Simulation summary

## Na14Mg2Te9 (#147), Mg antisite on the Na site, site 2c at 0 0 0.25
DD-RSH-CAM results
remark: further charges may be stable
(+1/0) thermodynamic transition level above the valence band edge: 3.92 eV
(+1/0) thermodynamic transition level below the conduction band edge: 0.11 eV

## TiW (Fd-3m), neutral W vacancy, W-rich
r2SCAN results
remark: ends as Ti on W's site beside a vacancy of Ti
defect formation energy: 2.4 eV